With DFT (r2SCAN), we obtain for Si on Pt's site at the top of the slip by 1/6[11-2] on (111) in Pt (space group Fm-3m) (remark: not checked against measurements) an E_seg at the site nearest the fault plane, negative for binding of -0.110 eV and a Δγ per 1% of sites (dilute random solution estimate) of -9.4 mJ/m².

Calculations on B_Al in zincblende AlSb (charge state q = 0) with PBEsol (partly with r²SCAN force constants) + T-matrix and Boltzmann transport (remark: the same calculation in r2SCAN missed its lab check) yield a phonon thermal conductivity at 300 K and a defect density of 1 × 10¹⁷ cm⁻³ of 40.7 W/m·K, a lattice thermal conductivity κL (300 K, 1e18 defects/cm³) of 40.5 W/m·K, a κ_lat(300 K) at a defect concentration of 1×10¹⁹ cm⁻³ of 38.1 W/m·K, a lattice thermal conductivity at 300 K for a defect concentration of 1 × 10²⁰ cm⁻³ of 27.7 W/m·K and a kL (300 K, defect conc. 1e21 cm⁻³) of 13.2 W/m·K.